Simulation summary

| compound | space group | method | volume [Å³ per atom] |
|---|---|---|---|
| Nb₃Ge₂ | P4/mbm | PET-OMat-S (machine-learned potential) | 17.0 |
| CsNaPo | P4/nmm | DFT-r2SCAN | 43.3 |
| CaLaCuTe3 | P21/m | DFT-HSE06 | 32.0 |
| CdIn₄P₄Se | R3m | DFT-r2SCAN | 26.3 |
| A15 Mo₃Sn | Pm3̄n | PET-OMat-S (machine-learned potential) | 16.6 |
| Pd₃TeS₂ | R32 | DFT-HSE06 | 17.9 |
| ordered In₁.₅Ga₀.₅S₃ | P1 | DFT-PBEsol | 24.8 |
| Pd8AuSn2 | C2/m | r2SCAN+rVV10 | 15.9 |